A Vac_Ag (q = 0) center (next to 3 Ag and 9 Au) in Ag4Au7Pd (space group #2) (simulation box of 24 atoms) was studied in HSE06, where its density of states within about 0.4 eV of the Fermi energy equals 0.238 states/eV per atom.
Within HSE06, Li substituting for Cu (site 1 of 3) in Co7Cu3 (space group P3m1) (16.7% Li) (remark: doubtful: the cell isn't fully relaxed) is found to have a density of states within about 0.4 eV of the Fermi energy of 0.346 states/eV per atom, a spin polarization near EF of -33.25 %, a net spin magnetisation per cell of 27.41 μB and a largest single-site spin moment (m_max) of 2.184 μB.
Mg substituting for Ti in TiTa5Al2C4 (space group P3m1) (1 in 4) was studied in HISS, where its density of states within about 0.4 eV of the Fermi energy equals 0.203 states/eV per atom.
A Pb_In center in InRuMg2 (space group #194) (1-in-8 replacement) was studied in LDA, where its density of states within about 0.4 eV of the Fermi energy equals 0.557 states/eV per atom.
Hf substituting for Ca in Ca2LaAl9 (space group R-3m) (1 in 8) was studied in r2SCAN+SOC, where its density of states within about 0.4 eV of the Fermi energy equals 0.419 states/eV per atom.
Within HSEsol, W substituting for Hf (site 2 of 2) in Hf3Ta4C7 (space group P-1) (1 in 6) is found to have a density of states within about 0.4 eV of the Fermi energy of 0.240 states/eV per atom.
Within HSEsol, a Vac_Ta (q = 0) center in WTaCN (space group #187) (simulation box of 32 atoms) is found to have a density of states within about 0.4 eV of the Fermi energy of 0.149 states/eV per atom.
V2O3 (space group #12) was studied in AM05, where its density of states within about 0.4 eV of the Fermi energy equals 0.648 states/eV per atom.
Within LDA, NiCo3As3S5 (space group #146) is found to have a density of states within about 0.4 eV of the Fermi energy of 0.542 states/eV per atom.
A Rh_Co center (11-fold site) in Co2FeGe2 (space group #51) (1-in-12 replacement) was studied in PBEsol (remark: doubtful: it relaxed to a cell whose proportions differ from the given one's by over 8%), where its density of states within about 0.4 eV of the Fermi energy equals 0.850 states/eV per atom, its spin polarization near EF equals -28.21 %, its net spin magnetisation per cell equals 14.71 μB and its largest single-site spin moment (m_max) equals 2.291 μB.
A W_Hf center (site 3 of 3) in Mo2NbHf3N6 (space group #146) (1-in-12 replacement) was studied in AM05, where its density of states within about 0.4 eV of the Fermi energy equals 0.275 states/eV per atom.
Within r²SCAN, a Bi_Sb center in SnAuSb (space group #216) (1-in-8 replacement) is found to have a density of states within about 0.4 eV of the Fermi energy of 0.362 states/eV per atom.
A Vac_Hf (q = 0) center (next to 4 C and 2 N) in ZrHfCN (space group #119) (simulation box of 32 atoms) was studied in GAM, where its density of states within about 0.4 eV of the Fermi energy equals 0.246 states/eV per atom.
An As_Sc (q = 0) center (5-fold site) in Sc10As3Se3 (space group #189) (simulation box of 32 atoms) was studied in r²SCAN, where its density of states within about 0.4 eV of the Fermi energy equals 0.708 states/eV per atom.
An Al_i (q = 0) center in AlPd3Sr2Si4 (space group #115) (simulation box of 30 atoms) was studied in HSEsol, where its density of states within about 0.4 eV of the Fermi energy equals 0.273 states/eV per atom.
Within PBEsol, Al6Cu2Ni3Co (space group #38) is found to have a density of states within about 0.4 eV of the Fermi energy of 0.392 states/eV per atom.
Within HSE12s, Pt3MnY2Si4 (space group #115) is found to have a density of states within about 0.4 eV of the Fermi energy of 0.397 states/eV per atom.
A Vac_Ti (q = 0) center (site 1 of 3) in ordered Hf0.625Ti0.375C (space group #1) (simulation box of 48 atoms) was studied in PBEsol, where its density of states within about 0.4 eV of the Fermi energy equals 0.243 states/eV per atom.
Within PBEsol, As substituting for Si (next to 3 Ru, 4 Sc and 2 Ti) in Sc2TiRu3Si3 (space group Cm) (1 in 9) (remark: doubtful: it relaxed to a cell whose proportions differ from the given one's by over 8%) is found to have a density of states within about 0.4 eV of the Fermi energy of 0.433 states/eV per atom.
Within PBEsol, an Ag_Cu center in Al4Cu2Ir (space group #65) (Ag doping level: 25%) is found to have a density of states within about 0.4 eV of the Fermi energy of 0.232 states/eV per atom.
Ag substituting for In in Rh7In (space group Fm-3m) (1 in 4) was studied in HISS, where its density of states within about 0.4 eV of the Fermi energy equals 0.658 states/eV per atom.
A Vac_Fe (q = 0) center (4-fold site) in Fe2Cr3MgO8 (space group #160) (simulation box of 28 atoms) was studied in PBEsol (remark: doubtful: the cells may be in different spin or electronic states, so their differences needn't come from the stated change), where its density of states within about 0.4 eV of the Fermi energy equals 0.593 states/eV per atom, its spin polarization near EF equals 10.45 % and its net spin magnetisation per cell equals 17.92 μB.
A Vac_Ni (q = 0) center in Ni2RuSc5 (space group #140) (simulation box of 32 atoms) was studied in r²SCAN, where its density of states within about 0.4 eV of the Fermi energy equals 0.861 states/eV per atom.
AlAu14Mg (space group #123) was studied in GAM, where its density of states within about 0.4 eV of the Fermi energy equals 0.317 states/eV per atom.